YSnF₇ (P2₁)
functional: r2SCAN+rVV10, averaged at 300 K
average effective mass of holes: 11.02 mₑ

Li₂Pd₂Be(001) surface (Immm)
functional: the study of adsorption in the RPA (on RPBE's orbitals and structures)
RPA energy of atop CO relative to its most stable non-atop site: 0.22 eV
ΔE_RPA (top − best non-top site) for H adsorption: 0.12 eV

wurtzite CuI (P63mc)
functional: r2SCAN+rVV10
computed energy band gap: 1.7 eV
experiment: CuI (sphalerite, F-43m): band gap 3.06 eV (298 K)

alpha-ZrW₂O₈, Hᵢ center
functional: the study of a defect (r2SCAN, against HSE06's band edges)
defect formation energy at mid-gap under the most favorable growth conditions: -0.12 eV

SrCaBe₂O₄ (Pc)
functional: r2SCAN+rVV10
mass density: 4.00 g cm⁻³
cohesive energy (E_coh): 5.97 eV per atom

Fe₃Co(112) surface (P4/mmm)
functional: DFT-r2SCAN
workfunction: 4.2 eV

MgAlO(BO₃) (Pmc2₁)
functional: DFT-r2SCAN
mass density: 3.40 g cm⁻³
signed distance to the hull of all other phases (positive above): 47 meV/atom
cohesive energy (E_coh): 6.23 eV per atom
experiment: MgAlO(BO3) (sinhalite, Pnma): density 3.52 g/cm³ (single crystal, brownish-green natural gem, highest values found)

Be2GaPN4 (I-4)
functional: DFT-HSE06
computed E_g (direct): 5.22 eV
bandgap calculated with spin–orbit coupling (SOC): 5.17 eV

RbGd₂H₂S₂ (P6₃/mmc)
functional: DFT-r2SCAN
average volume per atom: 21 Å^3/atom

B8 BaO(11-24) surface
functional: DFT-r2SCAN
surface energy γ: 0.6 J/m^2

AlTi₁₅O₃₂ (I-4m2)
functional: r2SCAN+U
remark: the magnetic order is undecided
net spin moment: 0.0 μB per atom

SrHPO₄ (P2₁2₁2₁)
functional: DFT-HSE06
computed energy band gap: 7.1 eV

CsKAgNbS₄ (C2/c)
functional: DFT-r2SCAN
average volume per atom: 31 Å^3/atom

Y₃OsO₇ (Cmcm), ion: O, by: vacancy, directions: 1
functional: a learned potential (on structures that it relaxed and DFT didn't)
ML-potential V_O hopping barrier E_mig for the easiest percolating pathway: 1.04 eV

Fe₃Rh₂Ga (P4/mmm)
functional: DFT-r2SCAN
highest magnetic moment on any atom: 3.17 Bohr magnetons
μ_0M_s: 1.46 T
magnitude of the spin polarization at the Fermi level: 43 %
FM stabilisation energy against the most favourable competing order: 30 meV per magnetic atom

CoAl₄ (Cmmm)
functional: DFT-r2SCAN
average volume per atom: 15 Å^3/atom

Er₂MnN₃ (Immm), neutral v_Mn center, Mn-rich limit
functional: DFT-r2SCAN
energy of formation: 4.8 eV

Pt₃CuAg₂ (P-31m)
functional: DFT-r2SCAN
shear modulus G: 61 GPa
Young modulus: 165 GPa

LiPt₄Te₄ (P-3m1)
functional: r2SCAN+D4
bulk elastic modulus: 60 GPa

Zn₇OsW₈O₃₂ (P2)
functional: r2SCAN+U
shear modulus G: 60 GPa
Young modulus: 160 GPa

Pb₂Ta₂O₇ (C2)
functional: DFT-r2SCAN
formation energy per atom: -2.5 eV per atom

Cd₃BeTe₄(001) surface (I-42m)
functional: r2SCAN+rVV10
surface energy γ: 0.5 J/m^2

Li6OTe2 (Fm-3m)
functional: DFT-r2SCAN
weighted surface energy of the Wulff shape: 0.24 J/m^2
equilibrium crystal shape (ECS) flatness: 1
degree of elongation of the equilibrium particle shape: 1
5 nm particle formation energy: -1.340 eV per atom

Nb₂Mn₂FeSi (Cmcm), element: Mn, temperature: 1400, vacancies: 2
functional: PET-OMat, by classical dynamics
remark: an upper limit
base-10 logarithm of the manganese tracer diffusivity D* (or its upper bound) at 1400 K and 2% vacancies on the Mn sublattice, by MD using a universal MLIP: -8.20 cm²/s